{"formula": "FeS", "sg": "#194", "xc": "LAK", "formation energy from the elements [eV atom⁻¹]": 0.03, "experiment": "FeS (α, P-62c): formation enthalpy -24 kcal/mol (298 K)"}
{"formula": "HfSn2S2Se4", "sg": "Cm", "xc": "PET-OMat-S+D3(BJ) (machine-learned potential)", "formation energy from the elements [eV atom⁻¹]": -0.75}
{"formula": "Co₈MoTa₂W", "sg": "#156", "xc": "GGA-PBEsol", "formation energy from the elements [eV atom⁻¹]": -0.15}
{"formula": "Hg₃S₂Te₃Zn₂", "sg": "#8", "xc": "GGA-PBEsol", "formation energy from the elements [eV atom⁻¹]": -0.29}
{"formula": "LaMg5Ga2", "sg": "Immm", "xc": "GGA-PBEsol", "formation energy from the elements [eV atom⁻¹]": -0.26}
{"formula": "Ag₂SbScSe₄", "sg": "#67", "xc": "GGA-PBEsol", "formation energy from the elements [eV atom⁻¹]": -0.58}
{"formula": "NbNi₂PdSi₄", "sg": "#6", "xc": "DFT-LDA", "remark": "doubtful: it includes the strain energy of another functional's geometry", "formation energy from the elements [eV atom⁻¹]": -0.51}
{"formula": "Ag₃Ba₂P₂Se₂", "sg": "#139", "xc": "HSE06 hybrid DFT", "remark": "doubtful: it includes the strain energy of another functional's geometry", "formation energy from the elements [eV atom⁻¹]": -0.64}
{"formula": "Co₂In₂Ni", "sg": "#160", "xc": "PET-OMat-S (machine-learned potential)", "formation energy from the elements [eV atom⁻¹]": 0.19}
{"formula": "C₁₀H₄F₂O₂Se", "sg": "#62", "xc": "SevenNet-l3i5+D3(BJ) (machine-learned potential)", "formation energy from the elements [eV atom⁻¹]": -0.25}
{"formula": "C₁₆H₁₁IO", "sg": "#1", "xc": "r²SCAN+D4", "formation energy from the elements [eV atom⁻¹]": -0.08}
{"formula": "MoPtS₆Sn", "sg": "#156", "xc": "HSE06 hybrid DFT", "remark": "doubtful: it includes the strain energy of another functional's geometry", "formation energy from the elements [eV atom⁻¹]": -0.39}
{"formula": "SeTeZr", "sg": "#1", "case": "P1 order with 54% unlike pairs", "xc": "r2SCAN meta-GGA", "remark": "doubtful: it includes the strain energy of another functional's geometry", "formation energy from the elements [eV atom⁻¹]": -1.13}
{"formula": "C₄SiTa₂W", "sg": "#156", "xc": "GGA-PBEsol", "formation energy from the elements [eV atom⁻¹]": 0.20}
{"formula": "Al3In3Se2S4", "sg": "P1", "xc": "DFT-LDA", "remark": "doubtful: it includes the strain energy of another functional's geometry", "formation energy from the elements [eV atom⁻¹]": -0.79}
{"formula": "Mg₄SSe₂Te", "sg": "#39", "xc": "HSE06 hybrid DFT", "formation energy from the elements [eV atom⁻¹]": -1.33}